According to BSE on r²SCAN, Ga3N2O2F11 (P21/c, No. 14) (element: N) has a depth of the N K edge's first peak under the conduction band by the Bethe-Salpeter equation of 8.2 eV and a linear dichroism of the N K edge of 24.59 Mb.
According to BSE on r²SCAN, (NH4)2SiF6 (I4/m) (element: N) has a depth of the N K edge's first peak under the conduction band by the Bethe-Salpeter equation of 2.4 eV and a linear dichroism of the N K edge of 2.65 Mb.
According to BSE on r²SCAN, nitrosonium tetrafluoroborate (P212121, No. 19) (element: N) has a depth of the N K edge's first peak under the conduction band by the Bethe-Salpeter equation of 9.1 eV and a linear dichroism of the N K edge of 23.54 Mb.